Calculated properties

[PBEsol] Al diffusion along the Σ17 (410)[001] symmetric tilt grain boundary in fcc Cu (remark: the same calculation in r2SCAN missed its lab check; may depend on the cell's width): migration barrier of the pair of substitutional Al and a vacancy on Cu sites (along [1-40]) = 1.10 eV, migration barrier of the Al interstitial or interstitialcy (along [1-40]) = 1.38 eV
[r2SCAN] Al diffusion along the coincidence interface of Cu(111) with Ta-terminated WC-type TaN(0001), matched at 4:3 surface cells, rotated by 30°, TaN strained by -0.6% and -0.6% (remark: this method missed its lab check; an idealized interface): migration barrier of the pair of substitutional Al and a vacancy on Cu sites (along [-101]) = 0.60 eV, migration barrier of the pair of substitutional Al and a vacancy on Cu sites (along [1-21]) = 0.60 eV